{"formula": "α-Al2O3", "sg": "R-3c", "case": "Cl on O's site next to Ge on Al's site", "xc": "HSE06", "binding energy for p-type limit, E_F = E_v (isolated defects minus complex) [eV]": -0.59, "binding energy for E_F = E_v + E_g/2 (isolated defects minus complex) [eV]": -0.59, "binding energy for neutral defects (isolated defects minus complex) [eV]": 4.03}
{"formula": "Ga2Te3 (gallium telluride)", "sg": "Cc", "case": "Te_Ga, under growth conditions most conducive to the defect, on the 4a site at (0.03, 0.25, 0.5)", "xc": "r2SCAN+rVV10 with HSE06 band edges", "formation energy (charge +1, Fermi level at VBM) [eV]": 1.14, "formation energy (charge 0, Fermi level at VBM) [eV]": 1.42, "formation energy (charge -1, Fermi level at VBM) [eV]": 1.85, "formation energy (charge -2, Fermi level at VBM) [eV]": 3.07, "formation energy (charge -3, Fermi level at VBM) [eV]": 4.31}
{"formula": "orthorhombic LaGaO3", "sg": "Pnma", "case": "Vac_La", "xc": "r2SCAN with HSE06 band edges", "unpaired electron number in the q = +3 state": 0.00, "unpaired electron number in the q = +1 state": 0.00, "unpaired electron number in the q = -2 state": 1, "unpaired electron number in the q = -3 state": 0.00}
{"formula": "YWN3 (yttrium tungsten nitride)", "sg": "C2/c", "case": "N_i", "xc": "DD-RSH-CAM", "remark": "further charges may be stable", "(1−/3−) CTL above the VBM [eV]": 3.27, "(1−/3−) CTL below the CBM [eV]": 0.47}